HgCdTeS (R3m), interstitial F | a hydrogen-like model (on r²SCAN+rVV10's band mass) (remark: a hydrogen-like estimate) | defect's acceptor level, above the valence-band top: 0.05 eV | defect's deepest level, from the nearer band edge: 0.05 eV
ordered Ge0.75Si0.25 (No. 115), Fe substitutional on Ge (Fe_Ge) | r²SCAN, against HSE06's band edges | defect's acceptor level, above the valence-band top: 0.31 eV | defect's deepest level, from the nearer band edge: 0.31 eV
zinc-blende InAs (F-43m), Li on In's site | a hydrogen-like model (on r²SCAN+rVV10's band mass) (remark: a hydrogen-like estimate) | defect's acceptor level, above the valence-band top: 0.02 eV | defect's deepest level, from the nearer band edge: 0.09 eV
Ag2CdSiTeS3 (No. 8), Si antisite on the S site (Si_S) | r²SCAN, against HSE06's band edges | defect's acceptor level, above the valence-band top: 1.50 eV | defect's deepest level, from the nearer band edge: 0.00 eV
CdAlAsSe (No. 160), Li substitutional on Cd (Li_Cd) | r²SCAN+rVV10, against HSE06's band edges | defect's acceptor level, above the valence-band top: 0.39 eV | defect's deepest level, from the nearer band edge: 0.39 eV
cubic pyrochlore yttrium pyrogermanate, Zn substitutional on Y (Zn_Y) | r²SCAN, against HSE06's band edges | defect's acceptor level, above the valence-band top: 1.27 eV | defect's deepest level, from the nearer band edge: 1.27 eV
Bi3SbTe6 (No. 11), N interstitial (N_i) | a hydrogen-like model (on r²SCAN+rVV10's band mass) (remark: a hydrogen-like estimate) | defect's acceptor level, above the valence-band top: 0.00 eV | defect's deepest level, from the nearer band edge: 0.00 eV
Ag2SiSe3 (No. 36), Sb substitutional on Se (Sb_Se) | r²SCAN+rVV10, against HSE06's band edges | defect's acceptor level, above the valence-band top: 0.90 eV | defect's deepest level, from the nearer band edge: 0.58 eV
ordered ZnSe0.875S0.125 (No. 216), Ag substitutional on Zn (Ag_Zn) | r²SCAN, against HSE06's band edges | defect's acceptor level, above the valence-band top: 0.74 eV | defect's deepest level, from the nearer band edge: 0.74 eV
Cu3PSe2S2 (No. 31), Mn substitutional on P (Mn_P) | r²SCAN, against HSE06's band edges | defect's acceptor level, above the valence-band top: 0.81 eV | defect's deepest level, from the nearer band edge: 0.77 eV | peak of the defect's emission: 0.73 eV | defect's classical barrier to capture: 1.61 eV
ordered AgGaSe1.5S0.5 (No. 5), Co substitutional on Ga (Co_Ga) | r²SCAN, against HSE06's band edges | defect's acceptor level, above the valence-band top: 0.63 eV | defect's deepest level, from the nearer band edge: 0.63 eV | peak of the defect's emission: 0.90 eV | defect's classical barrier to capture: 1.62 eV
BeGeAsP (No. 9), Ga substitutional on As (Ga_As) | r²SCAN, against HSE06's band edges | defect's acceptor level, above the valence-band top: 0.92 eV | defect's deepest level, from the nearer band edge: 0.47 eV
Be2Si2As3P (C2), C on As's site | a hydrogen-like model (on r²SCAN's band mass) (remark: a hydrogen-like estimate) | defect's acceptor level, above the valence-band top: 0.05 eV | defect's deepest level, from the nearer band edge: 0.05 eV
HgGaSbTe (No. 160), F interstitial (F_i) | a hydrogen-like model (on r²SCAN+rVV10's band mass) (remark: a hydrogen-like estimate) | defect's acceptor level, above the valence-band top: 0.02 eV | defect's deepest level, from the nearer band edge: 0.02 eV
Ba7Bi4O (No. 12), S interstitial (S_i) | r²SCAN+rVV10, against HSE06's band edges | defect's acceptor level, above the valence-band top: 0.34 eV | defect's deepest level, from the nearer band edge: 0.34 eV
tetraarsenic pentasulfide (No. 11), Ga substitutional on As (Ga_As) | r²SCAN+rVV10, against HSE06's band edges | defect's acceptor level, above the valence-band top: 2.16 eV | defect's deepest level, from the nearer band edge: 0.37 eV
Pb3ZrTi2O9 (Pmm2), Al on Ti's site | r²SCAN, against HSE06's band edges | defect's acceptor level, above the valence-band top: 0.17 eV | defect's deepest level, from the nearer band edge: 0.17 eV | peak of the defect's emission: 2.55 eV | defect's classical barrier to capture: 2.47 eV
ordered Ga0.25Al0.75N (No. 6), Zn substitutional on Ga (Zn_Ga) | r²SCAN, against HSE06's band edges | defect's acceptor level, above the valence-band top: 1.20 eV | defect's deepest level, from the nearer band edge: 1.20 eV
ZnIn4P4S (No. 160), F interstitial (F_i) | a hydrogen-like model (on r²SCAN's band mass) (remark: a hydrogen-like estimate) | defect's acceptor level, above the valence-band top: 0.05 eV | defect's deepest level, from the nearer band edge: 0.05 eV
ordered GaAl2O5 (No. 58), Zn substitutional on Ga (Zn_Ga) | r²SCAN, against HSE06's band edges | defect's acceptor level, above the valence-band top: 2.25 eV | defect's deepest level, from the nearer band edge: 2.25 eV | peak of the defect's emission: 1.68 eV | defect's classical barrier to capture: 0.41 eV
9R-barium metasilicate, Pd substitutional on Si (Pd_Si) | r²SCAN, against HSE06's band edges | defect's acceptor level, above the valence-band top: 1.96 eV | defect's deepest level, from the nearer band edge: 2.44 eV
Ag2GeS3 (No. 36), Ti substitutional on Ge (Ti_Ge) | r²SCAN, against HSE06's band edges | defect's acceptor level, above the valence-band top: 1.60 eV | defect's deepest level, from the nearer band edge: 0.04 eV
NiSi64 (No. 166), Fe substitutional on Si (Fe_Si) | r²SCAN, against HSE06's band edges | defect's acceptor level, above the valence-band top: 0.82 eV | defect's deepest level, from the nearer band edge: 0.08 eV
3C-silicon carbide, B substitutional on C (B_C) | r²SCAN, against HSE06's band edges | defect's acceptor level, above the valence-band top: 0.79 eV | defect's deepest level, from the nearer band edge: 0.79 eV